DFT results

compound & symmetry & functional & remark & ΔH_mix relative to VSeBr (P21/m) and VSeCl (P21/m) [meV atom⁻¹] \\
\hline
BrClSe2V2 & Pm, no. 6 & rVV10 & doubtful: the cell and its end members may not have kept one structure & -13.07 \\